First-principles data

## bare W(110) surface, reaction [C8H17S]* + Hf(NMe2)4 → NMe2* + [C8H17S]Hf(NMe2)3 (Hf(NMe2)4 = tetrakis(dimethylamido)hafnium) at a full inhibitor layer of 1-octanethiol (bound by OctSH → C8H17S* + ½ H2; 6.1 per nm²), less one molecule per cell,, 1.48 nm² cell, gas at 10 Pa
transition-state theory on optB88-vdW//r²SCAN+rVV10 results
remark: not checked against measurements; an inhibitor lifts off the surface, over an unknown barrier; from a constrained structure, not a true saddle; with estimated vibrations
log10 k_fwd (k_fwd in s⁻¹, adsorbed reactant) at 250 °C: -53.7

## amorphous HfO2 with 6.7 OH per nm², reaction Hf(NMe2)4 → HfC8H24N4(H)* (in which the surface's O-H bond parts, with what it took from the surface in brackets; Hf(NMe2)4 = tetrakis(dimethylamido)hafnium) at a full inhibitor layer of dichlorodimethylsilane (bound by SiMe2Cl2 + H* → SiC2H6Cl* + HCl; 3.3 per nm²), less one molecule per cell,, 1.19 nm² cell, gas at 10 Pa
transition-state theory on optB88-vdW//r²SCAN+rVV10 results
remark: not checked against measurements; one patch of a glass that a learned potential made; with estimated vibrations
log10 k_fwd (k_fwd in s⁻¹, adsorbed reactant) at 250 °C: 1.9